Simulation summary

| compound | case | functional | remark | result |
|---|---|---|---|---|
| F/AlN(0001) at θ = 0.75 F per surface Al | surface F atom (bonded to Al, and to Si of the adsorbate; level with the adsorbate-free surface's top heavy atom) beside reacted SiCl4 (split into Cl3Si (on F) and Cl (on Al)), coverage 1.00 per nm² | HSE06 ΔSCF on r2SCAN+rVV10 geometries | its lab check passed, but had no case like this; the slab has an unscreened polarization field; the slab's own field lowers the top's lines by roughly 0.55 eV against the substrate's; other products may be lower | F 1s BE (vs. E_vac of the adsorbate-free surface, one-point calibration to experiment) 694.86 eV |
| clean Mo(110) surface | F atom (bonded to H, and to Mo of the surface) of intact adsorbed HF, coverage 0.89 per nm² | r2SCAN ΔSCF on r2SCAN+rVV10 geometries | its lab check passed, but had no case like this; at best metastable, as a reacted form is lower | binding energy E_b of the fluorine 1s level with respect to the Fermi energy after calibration to one experimental line 686.10 eV |